Compound & Space group & System & Functional & Remark & Result \\
\hline
a-HfO$_{2}$ (6.7 OH/nm²) & - & reaction O-H* + HfI4 → O-HfI3* + HI at a full inhibitor layer of butylphosphonic acid (bound by BuPO3H2 + OH* → PC4H10O3* + H2O; 3.3 per nm²), 1.19 nm² supercell, gas pressure 10 Pa & transition-state theory on HSE06-D3(BJ)//r2SCAN+rVV10 & not checked against measurements; from a constrained structure, not a true saddle; one patch of a glass that a learned potential made; the true top may be higher; with estimated vibrations & log10 of the surface reaction rate constant relative to the adsorbed state, k in s⁻¹, T = 250 °C 4.1 \\
amorphous In-Ga-Zn oxide (In:Ga:Zn = 1:3:2) & - & O atom (of a hydroxyl; neighbours Zn at 2.00 Å (which has 4 O), Zn at 2.06 Å (4 O), In at 2.26 Å (5 O); H at 1.000 Å; 1.0 Å from the defect) at interstitial H (charge +1; as a hydroxyl; nearest metals Zn at 2.5 Å, In at 2.5 Å, Ga at 2.5 Å, Zn at 2.6 Å and In at 2.7 Å) & LAK ΔSCF on r2SCAN geometries & a learned potential made the glass; without the cell's charged background, about 0.2 eV higher per unit of positive charge & O 1s core-level binding energy shift relative to the O average in the defect-free film 1.25 eV \\
α-cristobalite SiO2(101) with 4.9 single silanols per nm² & - & reaction O-H* + SiMe3(NC4H8) → O-SiMe2(NC4H8)* + CH4 (first ligand exchange), 1.63 nm² cell & r2SCAN+rVV10 & - & TS distance between the H and C atoms that become bonded 1.17 Å; TS distance between the Si and O atoms that become bonded 2.96 Å; R(O-H) in the transition-state geometry, bond broken 1.67 Å; R(Si-C) in the transition-state geometry, bond broken 2.23 Å; lower bound on ν‡ (imaginary mode, absolute value) 118 1/cm \\
2-atom bismuth cluster on the (111) surface of silicon, each top Si atom capped by one H & - & lowest-lying isomer found, unreacted with the support & HSE06+D3(BJ)//r2SCAN+rVV10 & the same calculation in r2SCAN+rVV10 missed its lab check; rests on an intact structure that is metastable against reacting with the surface & per-atom dissociation energy of the supported cluster into isolated adatoms 1.09 eV; detachment energy of one atom to an isolated adatom 2.17 eV \\
one Cs atom on substrate-free monolayer 1H-WS$_{2}$ with one vacant W site & - & at the top of the penetration barrier & r2SCAN+rVV10 & - & deformation energy, E$_{def}$, of the 2D sheet 2.60 eV \\
clean NiSi(010) (Pnma setting, b the shortest axis) & - & C atom (in C3H5O; bonded to 3 H and C) of reacted EtCOOH (split into C3H5O (on Ni and Si) and OH (on Si)), coverage 0.89 × 10¹⁴ cm⁻² & r2SCAN ΔSCF on r2SCAN+rVV10 geometries & not checked against measurements; the thin slab distorts; the surface is metastable, as it has a lower form; other products may be lower & C 1s XPS chemical shift from C bound to 3 H and one C in gas-phase CH3CH2COOH, with the work function of the surface before adsorption added -1.86 eV; initial-state part of the C 1s shift (relative to C bonded to 3 H and C in gaseous EtCOOH, after adding the adsorbate-free surface's work function) 0.12 eV; final-state (screening) part of the C 1s shift (relative to C bonded to 3 H and C in gaseous EtCOOH, after adding the adsorbate-free surface's work function) -1.98 eV \\
Zr–N bond cleavage in Zr(OH)$_{3}$-NH$_{2}$ (a cluster model of the oxidized zirconium nitride surface) by F⁻ in aqueous solution & - & 3 additional explicit water molecules, 1 M etchant, pathway in which the metal first binds the incoming group & ωB97M-V/SMD//B3LYP-D4 & this method missed its lab check; includes the metal's uptake of water; the metal may hold too few waters & electronic energy ΔE of the prereaction complex referenced to the free reactants -151.7 kJ/mol; electronic energy of the first transition state (Zr-F bond formation) relative to the separated reactants -117.6 kJ/mol; electronic energy ΔE of the intact-bond intermediate with a new non-aqua ligand on the metal, measured from the isolated reactants -174.9 kJ/mol; TS2 electronic energy (Zr-N bond breaks, vs. free reactants) -142.8 kJ/mol; electronic energy of the product complex relative to the isolated reactants -166.4 kJ/mol \\
one Sr atom on free-standing monolayer h-BN with a six-atom hole (one ring) whose 6 rim atoms each carry one H & - & - & rev-vdW-DF2 on r2SCAN+rVV10 geometries & the same calculation in r2SCAN+rVV10 missed its lab check & E$_{b}$ at the lowest-energy site, relative to the free atom (positive = bound) 0.22 eV; relative energy of the permeation transition state (reference: isolated atom) 1.59 eV; ΔE$_{min}$ (ref. adatom on pristine sheet) 0.00 eV; energy difference between the penetration transition state and an adatom on the pristine sheet, positive if the transition state is higher 1.81 eV \\
(101)[010] symmetric tilt grain boundary in θ-CuAl2 & - & - & r2SCAN + Landauer transport & this method missed its lab check on pure metals' clean boundaries; a lower structure of the clean boundary exists & RA product 0.670 fΩ m²; average probability of electron reflection 39.5 %; areal Landauer conductance 0.5904 ×10¹⁵ S/m² \\
Si$_{3}$H$_{8}$(ads) → SiH$_{3}$SiH$_{2}$(ads) + SiH$_{3}$(ads) on C54-phase TiSi$_{2}$(111) with Si termination & - & - & RPBE//rev-vdW-DF2 & an earlier saddle may be higher; it probably has a faster way to split & E$_{TS}$ − E(gas-phase reactant) 0.73 eV \\
gaseous TaCl4(acac) & - & name: (acetylacetonato)tetrachlorotantalum & binary-encounter-Bethe (BEB) theory on Hartree-Fock orbitals with an ωB97M-V threshold & not checked against measurements; Hartree-Fock's electronic state may differ from DFT's & 10 eV total electron ionisation (EI) cross-section 0.0520 Å²; 12 eV total electron ionisation (EI) cross-section 0.398 Å²; 15 eV total electron ionisation (EI) cross-section 2.84 Å²; 20 eV total electron ionisation (EI) cross-section 8.96 Å²; 30 eV total electron ionisation (EI) cross-section 18.2 Å²; 50 eV total electron ionisation (EI) cross-section 26.3 Å² \\
InGaZnO$_{4}$ in the amorphous phase & - & O atom (bonded to 1 Ga and 2 Zn; 2.93 Å from the defect) at interstitial H (charge -1; as H on metal; nearest metals Zn at 1.6 Å, In at 2.0 Å, Zn at 2.5 Å, Zn at 2.5 Å and Ga at 3.0 Å) & DFT (r2SCAN) & not checked against measurements; a learned potential made the glass; usually not the lowest form at this charge; without the cell's charged background, about 0.2 eV higher per unit of positive charge; with the core hole its sign may differ & initial-state O 1s core-level binding energy shift relative to the O average in the defect-free film -0.30 eV; initial-state oxygen 1s core-electron binding energy minus that of the same atom without the defect -0.23 eV \\
gas-phase dissociative electron attachment e⁻ + HfCp(OMe) → Hf(OMe) + Cp⁻ & - & - & ωB97M-V//ωB97X-D3(BJ) & not checked against measurements; spin-contaminated & 0 K thermochemical threshold energy 2.53 eV \\
CHNH$_{2}$* dissociation to CNH$_{2}$* + H* on the NiAl(110) surface exposing both Al and Ni & - & - & optB88-vdW//rev-vdW-DF2 & the same calculation in rev-vdW-DF2 missed its lab check & forward activation barrier from the adsorbed reactant 1.05 eV \\
In-substituted wurtzite GaN (16.7% cation-site substitution) & - & (0001) epitaxial film, -2% biaxial strain, alloy modeled by one Ga$_{40}$In$_{8}$N$_{48}$ SQS & DFT (PBEsol) & not checked against measurements & √(C$_{33}$^D/ρ) 7.72 km/s \\
wurtzite gallium nitride & P6$_{3}$mc, #186 & Mg substituting for Ga (MgGa), charge state -1 & DFT (r2SCAN) & - & Mg off-site displacement Δr 0.01 Å \\